| Compound | Symmetry | System | Method | Remark | Result |
|---|---|---|---|---|---|
| HfO2 | Pca21 | Ti on Hf's site next to Y on Hf's site, charge 0, spin 1/2, about C1 symmetry, nucleus: O with 2 Hf at 2.13 to 2.25 Å, 1 Ti at 2.15 Å and 1 O at 2.25 Å, with the most spin | r2SCAN on HSE06 geometries | a lower, rearranged state exists; the electron may be partly the host's own; in a test radical the isotropic part was over 25% off the all-electron value | a_iso(¹⁷O) -87.9 MHz; anisotropic ¹⁷O hyperfine coupling constant b (A∥ = a + 2b) -87.2 MHz |
| θ-alumina | No. 12 | defect pair of F incorporated on the O sublattice and F incorporated on the O sublattice, charge -1, spin 1/2, on the O site with 3 Al at a mean 1.83 Å and the O site with 3 Al at a mean 1.79 Å, about C1 symmetry, nucleus: O with 3 Al at 1.75 to 1.90 Å, 3.06 Å from the atom with the most spin | r2SCAN on HSE06 geometries | in a test radical the isotropic part was over 25% off the all-electron value | a_iso(¹⁷O) -42.5 MHz; anisotropic ¹⁷O hyperfine coupling constant b (A∥ = a + 2b) -4.90 MHz |
| monoclinic zirconia | - | defect pair of Cl incorporated on the O sublattice and H in an interstitial position, charge +1, spin 1/2, on the O site with 3 Zr at a mean 2.09 Å, about C1 symmetry, nucleus: O with 4 Zr at 2.15 to 2.25 Å, 2.17 Å from the atom with the most spin | r2SCAN on HSE06 geometries | this charge is never the stable one; in a test radical the isotropic part was over 25% off the all-electron value | a_iso(¹⁷O) -2.13 MHz; anisotropic ¹⁷O hyperfine coupling constant b (A∥ = a + 2b) -2.91 MHz |
| HfZrO4 | Pc | N on O's site next to Sr on Hf's site, polar orthorhombic phase, Hf and Zr in alternate (001) planes, charge +2, spin 1/2, on the O site with 2 Hf and 1 Zr at a mean 2.11 Å, about C1 symmetry, nucleus: O with 2 Zr at 2.03 to 2.17 Å and 1 Hf at 2.14 Å, 2.59 Å from the atom with the most spin | DD-PBE0 on HSE06 geometries | - | a_iso(¹⁷O) -1.56 MHz; anisotropic ¹⁷O hyperfine coupling constant b (A∥ = a + 2b) -1.81 MHz; CQ(¹⁷O) 1.53 MHz; net unpaired spin inside the atomic Voronoi polyhedron 0.009 electrons |